Compound; System; Method; Remark; E_B(Co 2p3/2) − E_B(substrate Co 2p3/2) [eV]
bare CoSi₂(111) slab whose topmost trilayer is Si–Co–Si; "surface Co atom (bonded to H and 7 Si; 0.6 Å below the adsorbate-free surface's top heavy atom) beside reacted B2H6 (split into B2H5 (on Co and Si) and H (on Co)), coverage = 0.91/nm2"; PBEsol ΔSCF on r2SCAN+rVV10 geometries; "its lab check passed, but had no case like this; other products may be lower"; -0.05